First-principles data

r2SCAN meta-GGA predicts that Ag1 Ga5 Mg4 (P4/mmm) has a real permittivity ε′ at 633 nm of -13 and an Im(ε) at 633 nm of 13.
r2SCAN meta-GGA gives Ag7 Y2 (Cmcm) a real permittivity ε′ at 633 nm of -9.3 and an Im(ε) at 633 nm of 13.
r²SCAN+rVV10 predicts that Ge1 Se1 Te1 (Pmm2) has a real permittivity ε′ at 633 nm of 10 and an Im(ε) at 633 nm of 6.1.
r2SCAN meta-GGA predicts that B1 Ni6 Si2 (P-62m) has a real permittivity ε′ at 633 nm of 4.4 and an Im(ε) at 633 nm of 21.
r2SCAN meta-GGA predicts that Nb3W2B6 (Cmmm) has a real permittivity ε′ at 633 nm of -3.8 and an Im(ε) at 633 nm of 16.
r2SCAN meta-GGA gives Mg1 Sr2 Zn1 (P4/mmm) a real permittivity ε′ at 633 nm of -5.1 and an Im(ε) at 633 nm of 12.
r2SCAN meta-GGA predicts that Ag1 Ba1 Cu5 P2 (P4/mmm) has a real permittivity ε′ at 633 nm of 3.2 and an Im(ε) at 633 nm of 15.
r2SCAN meta-GGA predicts that Ca2 Ga4 Pd3 Sn1 (P-4m2) has a real permittivity ε′ at 633 nm of -10 and an Im(ε) at 633 nm of 11.